DFT results

MS0 predicts that Sr₅Ba₁₀O₁₃Br₂ [P1] (far configuration) (remark: doubtful: it includes the strain energy of another functional's geometry) has a pair interaction energy (negative = attractive) of 0.156 eV.
PET-OMat-S (machine-learned potential) gives Pd₃Pt₄Ir [I4/mmm] a stiffness matrix element C44 of 85.52 GPa, a polycrystalline Poisson's ratio ν (Hill average) of 0.360, a longitudinal acoustic velocity (polycrystalline average) of 4.196 km s⁻¹, a polycrystalline transverse sound velocity of 1.962 km s⁻¹ and a Debye temperature from elastic constants of 264.9 K.
PBEsol gives a neutral Ni-on-Fe antisite in FeNi7 [P4/mmm] (32-atom cell, Ni-rich) a ΔE_f of 0.00 eV.
PBEsol predicts that the point defect Er_Dy in CdNi₄Dy [F4̄3m] (1 out of 4) (remark: not the ground state) has an electronic density of states near the Fermi level (within about 0.4 eV) of 1.668 states/eV per atom, a spin polarization ratio near the Fermi energy of -55.15 %, a total spin magnetic moment of the cell of 18.76 μB and a max. atomic spin moment m_s of 4.836 μB.
mBEEF predicts that the neutral point defect Vac_Zr (site 2 of 2) in Zr₄C₂SbS [P6̄m2] (32 atoms per supercell) has an electronic density of states near the Fermi level (within about 0.4 eV) of 0.361 states/eV per atom.
LDA gives the point defect Cl_S (site 1 of 3) in InTi₃S₆ [P3̄m1] (1 out of 24) an electronic density of states near the Fermi level (within about 0.4 eV) of 0.451 states/eV per atom.
HSE06 gives Cu substituting for Fe in Fe2B [I4/mcm] (1 in 16) an electronic density of states near the Fermi level (within about 0.4 eV) of 0.291 states/eV per atom, a spin polarization ratio near the Fermi energy of -15.79 %, a total spin magnetic moment of the cell of 39.65 μB and a max. atomic spin moment m_s of 2.978 μB.
HSE06 gives Pb5Se2Te3 [Immm] a theoretical largest spacing between adjacent energy levels near the Fermi level of 0.911 eV and a theoretical HOMO-LUMO gap of 0.911 eV.
LDA predicts that VTi₃S₈ [Immm] has an electronic density of states near the Fermi level (within about 0.4 eV) of 0.509 states/eV per atom, a spin polarization ratio near the Fermi energy of 16.03 % and a max. atomic spin moment m_s of 0.441 μB.
r2SCAN+D3(BJ) gives the neutral point defect Vac_S (site 2 of 3) in TiZr₂S₆ [P3̄m1] (vs. pure elements, 36 atoms/cell) a ΔE_f of 3.99 eV.
PBEsol gives Ga₂Ag₄LaCa₅ [I4mm] (far configuration) (remark: doubtful) a pair interaction energy (negative = attractive) of -0.267 eV.
SG4 predicts that the point defect Cd_Mg in Y₃Mg₂Ca [P4/mmm] (1 out of 8) has an electronic density of states near the Fermi level (within about 0.4 eV) of 1.157 states/eV per atom.
SCAN+rVV10 predicts that a GaPtCoTi(100) slab [I4̄m2] (t_film = 7.7 Å) (remark: doubtful: it includes the strain energy of another functional's geometry) has a surface energy per unit area of 2.71 J/m2.
PBEsol gives a neutral Pt vacancy (next to 3 Ca and 6 Ge) in CaPtGe [P31m] (27-atom cell) an electronic density of states near the Fermi level (within about 0.4 eV) of 0.530 states/eV per atom.
r²SCAN predicts that a Cu₃SrSi₂(101̄0) slab [P6₃/mmc] (t_film = 10.4 Å) has a workfunction of 3.99 eV.
BEEF-vdW gives a neutral O interstitial in TaRuPtPd [Pmmm] (32-atom cell) an electronic density of states near the Fermi level (within about 0.4 eV) of 0.614 states/eV per atom.